Simulation summary

r²SCAN run on NSc (110) (space group Fm-3m), N site 1.45 Å under the highest surface atom, stepped slab, 15.9 Å thick, 4.50 × 6.36 Å² cell finished: q_Bader = -1.82 e, minimum N-Sc distance = 2.073 Å
r²SCAN run on CZr (210) (space group Fm-3m), 15.8 Å slab with stepped termination, surface cell a = 4.71 Å, b = 10.54 Å, outermost C site finished: q_Bader = -1.82 e, minimum C-Zr distance = 2.212 Å
r²SCAN run on CaO (211) (space group Fm-3m), Ca site 1.00 Å under the highest surface atom, stepped slab, 15.6 Å thick, 6.78 × 8.30 Å² cell finished: q_Bader = 1.47 e, minimum Ca-O distance = 2.13 Å
r²SCAN run on CdS (space group F-43m), (111) surface, 20.4 Å slab, with a stepped cut in a cell of 8.31 × 8.31 Å at 60°, on one of the slab's two faces, for the S atom 0.12 Å below the outermost atom (remark: may depend on the slab's thickness) finished: q_Bader = -0.93 e, minimum S-Cd distance = 2.555 Å
r²SCAN run on TeZn (111) (space group F-43m), one face of a slab cut with steps, 21.2 Å thick, lateral cell 8.65 by 8.65 Å, included angle 60°, Te lying 0.08 Å under that face's outermost atom (remark: may depend on the slab's thickness) finished: q_Bader = -0.63 e, minimum Te-Zn distance = 2.676 Å
r²SCAN run on MgO (111) (space group Fm-3m), one face of a slab cut with steps, 17.0 Å thick, lateral cell 5.93 by 5.93 Å, included angle 60°, Mg lying 1.68 Å under that face's outermost atom (remark: may depend on the slab's thickness) finished: q_Bader = 1.68 e, minimum Mg-O distance = 1.949 Å